DFT results

According to optPBE-vdW, In₃N₂P [P1, no. 1] has a calculated gap between filled and empty levels of 0.000 eV.
At the HSE06 level, P replacing C (P_{C}) in SnC₂O₄ (tin(II) oxalate) [C2/c, no. 15] (site fraction 1/12) shows a calculated gap between filled and empty levels of 1.586 eV, a net spin moment of the cell of 1 μB and a largest spin moment on one atom of 0.111 μB.
At the PBEsol level, substitutional Mo (Mo_{Ge}) in Ge (germanium) [P3̄m1, no. 164] (site fraction 1/36) shows a calculated gap between filled and empty levels of 0.035 eV.
According to BEEF-vdW, Br substituting for Cl (site 2 of 2) in Ti2HgCl4 [C2/m] (25% Br) (remark: doubtful: it relaxed to a cell whose proportions differ from the given one's by over 8%) has a calculated gap between filled and empty levels of 0.197 eV.